First-principles data

Formula & Symmetry & Method & Remark & Bulk over shear modulus & Longitudinal sound speed [km/s] & Transverse sound speed [km/s] & Mean sound speed [km/s] & Debye temperature [K] & Minimum lattice thermal conductivity [W/(m K)] \\
\hline
Y4C2TeSe & P-6m2 & r²SCAN & metallic, and in good metals electrons carry most of the heat & 1.49 & 5.68 & 3.38 & 3.74 & 401 & 0.90 \\
TbTl & Pm-3m & r²SCAN & metallic, and in good metals electrons carry most of the heat & 3.10 & 2.80 & 1.33 & 1.49 & 148 & 0.34 \\
tongbaite (Cr3C2) & - & r²SCAN & metallic, and in good metals electrons carry most of the heat & 1.31 & 8.49 & 5.22 & 5.76 & 827 & 2.4 \\
Al2 C2 Cr3 Ti1 & P3m1, #156 & r²SCAN & metallic, and in good metals electrons carry most of the heat & 1.19 & 8.13 & 5.12 & 5.64 & 736 & 2.0 \\
LiMg4Os2H13 & P63/mmc & r²SCAN & - & 1.44 & 5.29 & 3.18 & 3.52 & 508 & 1.5 \\
Al2 S3 & Cmc2_1, #36 & r²SCAN+rVV10 & - & 1.76 & 5.58 & 3.18 & 3.53 & 390 & 0.91 \\
I4 Se1 Tl6 & P4/mnc, #128 & r²SCAN+rVV10 & - & 1.51 & 2.02 & 1.20 & 1.33 & 119 & 0.22 \\
ThAg2 & P6/mmm & r²SCAN & metallic, and in good metals electrons carry most of the heat & 2.38 & 3.60 & 1.87 & 2.09 & 219 & 0.51 \\
H6 Mg7 O14 Si2 & P6_3, #173 & r²SCAN & - & 1.49 & 8.18 & 4.87 & 5.39 & 778 & 2.3 \\
Ca4 La1 Se8 Y3 & R-3m, #166 & r²SCAN+rVV10 & metallic, and in good metals electrons carry most of the heat & 1.62 & 4.98 & 2.90 & 3.21 & 327 & 0.70 \\
CsRbTiS3 & C2/m & r²SCAN+rVV10 & - & 2.28 & 3.17 & 1.67 & 1.87 & 174 & 0.36 \\
Ba1 P1 Pt2 & I4_1/amd, #141 & r²SCAN+rVV10 & metallic, and in good metals electrons carry most of the heat & 4.16 & 3.77 & 1.61 & 1.82 & 183 & 0.45 \\
Mo1 Ta1 W1 & I4mm, #107 & r²SCAN & metallic, and in good metals electrons carry most of the heat & 2.14 & 5.28 & 2.83 & 3.16 & 371 & 0.94 \\
Eu1 Hg1 Pb1 & P6_3mc, #186 & r²SCAN & metallic, and in good metals electrons carry most of the heat & 1.81 & 2.65 & 1.49 & 1.66 & 161 & 0.33 \\
Cu7Ag & P-1 & r²SCAN & metallic, and in good metals electrons carry most of the heat & 3.10 & 4.81 & 2.28 & 2.57 & 332 & 0.98 \\
Pd3Se4 & C2/m & r²SCAN & metallic, and in good metals electrons carry most of the heat & 3.33 & 3.85 & 1.78 & 2.01 & 221 & 0.57 \\
Ba1 Ir2 Mg2 & I4/mmm, #139 & r²SCAN & metallic, and in good metals electrons carry most of the heat & 2.12 & 3.78 & 2.03 & 2.27 & 241 & 0.55 \\
Cd2 Mg2 Se1 Te3 & C2, #5 & r²SCAN+rVV10 & - & 3.11 & 3.60 & 1.71 & 1.92 & 180 & 0.39 \\
defect pyrochlore PbSnO3 & - & r²SCAN & metallic, and in good metals electrons carry most of the heat & 2.35 & 5.08 & 2.65 & 2.96 & 358 & 0.95 \\
CaLa2B10O19 & C2 & r²SCAN & - & 1.96 & 7.31 & 4.03 & 4.49 & 613 & 1.8 \\
Ca1 Ga2 Ge2 & P-3m1, #164 & r²SCAN & metallic, and in good metals electrons carry most of the heat & 4.01 & 3.93 & 1.70 & 1.92 & 205 & 0.53 \\
BaSrAuGe3 & Fmmm & r²SCAN & metallic, and in good metals electrons carry most of the heat & 1.48 & 3.97 & 2.37 & 2.62 & 262 & 0.54 \\
Rh4 Sc3 Y1 & R-3m, #166 & r²SCAN & metallic, and in good metals electrons carry most of the heat & 2.74 & 5.23 & 2.59 & 2.91 & 334 & 0.86 \\
Sr4Ti3Nb2O15 & R-3m & r²SCAN & - & 1.67 & 8.32 & 4.80 & 5.33 & 682 & 1.8 \\